Simulation summary

TASK run on Cs2NaInCl4 [No. 10] finished: electron effective mass = 0.88 electron masses
PBEsol run on Sr2HfZrO6 [Pm] finished: electron effective mass = 0.54 electron masses
r2SCAN run on CsRbMg2Sb2 [P4mm] finished: electron effective mass = 0.30 electron masses
r2SCAN run on BaAuH3 [R3m] finished: electron effective mass = 0.32 electron masses
PBEsol run on AuBO2 [No. 9] finished: electron effective mass = 2.07 electron masses
MS0 run on Al3AsSb2 [No. 156] finished: electron effective mass = 0.15 electron masses
HSE12s+SOC run on Na2PtS2 [No. 71] (remark: doubtful) finished: electron effective mass = 0.43 electron masses
r²SCAN+D4+SOC run on Cs3RbAu2P2 [No. 6] finished: electron effective mass = 0.41 electron masses
r2SCAN run on LiHfRhSn [No. 216] finished: electron effective mass = 2.36 electron masses
rVV10 run on BiInSb2Se6 [No. 8] finished: electron effective mass = 0.24 electron masses
PBEsol run on Ca6GeO8 [No. 225] finished: electron effective mass = 0.41 electron masses
LDA run on Cu2GaAlSeS3 [P1] finished: electron effective mass = 0.15 electron masses